H/Si0.5Ge0.5(100)-(2×1) (two H per dimer, one on each atom), reaction Si-H* + MoF6 → Si-F* + MoHF5, 1.22 nm² cell | r²SCAN+rVV10 (remark: one random arrangement of the alloy) | Si-F distance at the transition state (a bond that the reaction forms): 2.14 Å | Mo-H distance at the transition state (a bond that the reaction forms): 1.90 Å | Si-H distance at the transition state (a bond that the reaction breaks): 1.57 Å | Mo-F distance at the transition state (a bond that the reaction breaks): 2.01 Å | lower bound on the transition state's imaginary frequency: 163 cm-1 | zero-point correction to the transition-state energy (relative to the separated reactants): 0.03 eV